Calculated properties

intermetallic Ti₁₀PdPt in C2/m by PET-OMAD-S (machine-learned potential) (remark: doubtful: the cell and its end members may not have kept one structure) -> excess enthalpy over a mechanical mixture of Cmmm Ti₅Pd and Cmmm Ti₅Pt -1.652 meV per atom